Calculated properties

Calculations on TaRhCu2Ni2 (Imm2) with HSE06 yield a bulk elastic modulus of 223 GPa.
With PET-OMAD-S (machine-learned potential), we obtain for Mg4Ca3BaP4H4 (I4mm) a bulk elastic modulus of 43 GPa.
Calculations on V3Co2Pt (P4/mmm) with HSE06 yield a bulk elastic modulus of 264 GPa.
With MACE-MPA-0 (machine-learned potential), we obtain for Co9TiTa2 (R3m) a bulk elastic modulus of 220 GPa.